- HfWTi2O8 (Cmmm), neutral O vacancy (next to 2 Ti and 1 W), 24-atom cell: DFT-r2SCAN DOS near E_F (about ±0.4 eV) 0.395 states/eV per atom